r2SCAN+rVV10 run on rubidium beryllium chloride RbBeCl3 in Cmc2_1 finished: field gradient Vzz (Rb) = 2.77 ×10²¹ V/m², field gradient's asymmetry (Rb) = 0.14, quadrupole coupling size (Rb) = 8.93 MHz, highest NQR line (Rb) = 4.48 MHz, field gradient Vzz (Be) = -0.30 ×10²¹ V/m², field gradient's asymmetry (Be) = 0.55
r2SCAN+rVV10 run on AgPoBr4 in Cccm finished: field gradient Vzz (Ag) = 0.79 ×10²¹ V/m², field gradient's asymmetry (Ag) = 0.59, field gradient Vzz (Po) = 83.4 ×10²¹ V/m², field gradient's asymmetry (Po) = 0.02
r2SCAN run on Ti-Co-Ni compound Ti6CoNi2 in Amm2 finished: field gradient Vzz (Co) = 1.66 ×10²¹ V/m², field gradient's asymmetry (Co) = 0.28, quadrupole coupling size (Co) = 16.9 MHz, highest NQR line (Co) = 3.59 MHz, field gradient Vzz (Ni) = -2.33 ×10²¹ V/m², field gradient's asymmetry (Ni) = 0.19
r2SCAN run on Ag-Zn compound Ag2Zn in I4/mmm finished: field gradient Vzz (Ag) = 1.68 ×10²¹ V/m², field gradient's asymmetry (Ag) = 0.00, field gradient Vzz (Zn) = -1.11 ×10²¹ V/m², field gradient's asymmetry (Zn) = 0.00, quadrupole coupling size (Zn) = 3.26 MHz, highest NQR line (Zn) = 0.979 MHz